Calculations on BaSnSb [P-6m2] with r²SCAN+rVV10 yield an absorption cross section per unit volume of a small sphere in water from 400 to 700 nm of 14 μm²/μm³ and an absorption cross section per unit volume of a small sphere in water from 700 to 1350 nm of 12 μm²/μm³.
Calculations on Ti2AlSn3 [Amm2] with r2SCAN meta-GGA yield an absorption cross section per unit volume of a small sphere in water from 400 to 700 nm of 9.1 μm²/μm³ and an absorption cross section per unit volume of a small sphere in water from 700 to 1350 nm of 4.3 μm²/μm³.
With r2SCAN meta-GGA, we obtain for TiMo3As4 [Pm] an absorption cross section per unit volume of a small sphere in water from 400 to 700 nm of 12 μm²/μm³ and an absorption cross section per unit volume of a small sphere in water from 700 to 1350 nm of 4.5 μm²/μm³.
With r2SCAN meta-GGA, we obtain for Ti6AuC4 [Cmcm] an absorption cross section per unit volume of a small sphere in water from 400 to 700 nm of 13 μm²/μm³ and an absorption cross section per unit volume of a small sphere in water from 700 to 1350 nm of 6.5 μm²/μm³.
Calculations on Mo2CoNi [Pmmm] with r2SCAN meta-GGA yield an absorption cross section per unit volume of a small sphere in water from 400 to 700 nm of 8.6 μm²/μm³ and an absorption cross section per unit volume of a small sphere in water from 700 to 1350 nm of 3.1 μm²/μm³.
Calculations on NiCu4Zn5 [P4/mmm] with r2SCAN meta-GGA yield an absorption cross section per unit volume of a small sphere in water from 400 to 700 nm of 28 μm²/μm³ and an absorption cross section per unit volume of a small sphere in water from 700 to 1350 nm of 1.4 μm²/μm³.
Calculations on CaHfCu4Al2 [P-6m2] with r2SCAN meta-GGA yield an absorption cross section per unit volume of a small sphere in water from 400 to 700 nm of 17 μm²/μm³ and an absorption cross section per unit volume of a small sphere in water from 700 to 1350 nm of 7.4 μm²/μm³.
With r2SCAN meta-GGA, we obtain for Hf2PdZn3 [P6/mmm] an absorption cross section per unit volume of a small sphere in water from 400 to 700 nm of 18 μm²/μm³ and an absorption cross section per unit volume of a small sphere in water from 700 to 1350 nm of 5.9 μm²/μm³.